| Crystal | Space group | Case | Functional | Remark | Result |
|---|---|---|---|---|---|
| famatinite-type Cu$_3$AsSe$_4$ | - | Co at the As position (CoAs), 1 in 4 | HSEsol | - | net spin magnetization integrated over the cell 2.765 μB; largest atomic spin magnetic moment 2.341 μB |
| AlIn$_2$N$_3$ | P3m1 | neutral N vacancy defect (VN) (site 4 of 6), 36-atom cell, from the pure elements | r²SCAN | - | energy of formation 2.53 eV |
| ScMn3Rh3P4 | P-6m2 | - | r²SCAN | - | DOS within ~0.4 eV of E$_F$ 0.504 states/eV per atom; DOS spin polarization near E$_F$ -14.74 %; largest atomic spin magnetic moment 2.417 μB |
| (10-11) Ga$_6$Cu$_8$Ni surface | R-3 | 11.0 Å film | GGA-PBEsol | - | calculated band gap E$_g$ 0.00 eV |
| Al$_3$Ru$_2$Mg | P4/mmm | Cu at the Mg position (CuMg), 1 in 9 | GGA-PBEsol | doubtful | DOS within ~0.4 eV of E$_F$ 0.309 states/eV per atom |
| (110) Pd$_2$Pt$_4$V surface | C2/m | 3.5 Å film | r²SCAN | - | work function φ 4.89 eV |
| BaSrPtZn | R3m | (11-20) surface, 6.7 Å film | HSE | doubtful: it includes the strain energy of another functional's geometry | surface formation energy 0.56 J/m2 |
| (110) FeRuTiGe surface | F-43m | 10.4 Å film | PET-OMat-S (machine-learned potential) | - | surface formation energy 2.17 J/m2 |
| PdRhY$_2$ | I4/mmm | - | HSE | - | average volume per atom 20.7 A^3/atom |
| PtCa$_2$O$_4$ | Cmmm | neutral O vacancy defect (VO) (4-fold site), 28-atom cell, from the pure elements | r²SCAN | - | energy of formation 2.94 eV |
| TiV2WSi2 | Pm | - | BEEF-vdW | - | DOS within ~0.4 eV of E$_F$ 0.745 states/eV per atom |
| V3Al | Pm-3n | Ru substituting for Al, 1 in 8 | r²SCAN | - | substitutional energy -0.72 eV |